Q: What does MS-B86bl give for a neutral magnesium-on-indium antisite in Mg₅Pd₄In₄ [P-1] (26-atom cell) (remark: doubtful)?
A: The electronic DOS in a window of about ±0.4 eV centered on the Fermi energy is 0.266 states/eV per atom.

Task: estimate the DFT (r2SCAN) result for potassium replacing strontium (next to 6 Ba and 8 Sr) in Ba₃Sr₄ [I4/mmm] (1 in 20).
Answer: electronic DOS in a window of about ±0.4 eV centered on the Fermi energy 1.410 states/eV per atom

Task: estimate the DFT (LDA) result for palladium replacing platinum (site 1 of 2) in RhPt₃ [P4/mmm] (under +2.4% of biaxial strain in the (001) plane, 1 in 24).
Answer: electronic DOS in a window of about ±0.4 eV centered on the Fermi energy 1.604 states/eV per atom

Q: What does DFT (r2SCAN) give for zirconium replacing hafnium in Hf₂NiAl₃ [R-3m] (1 in 8)?
A: The electronic DOS in a window of about ±0.4 eV centered on the Fermi energy is 0.737 states/eV per atom.